DFT results

PBE predicts that AlAs3GaIn [No. 44] has a hole mass (harmonic mean over directions) of 0.095 m_e.
revPBE predicts that an isolated sheet of MoS2Te2W (remark: doubtful) has an ionization potential of 5.63 eV.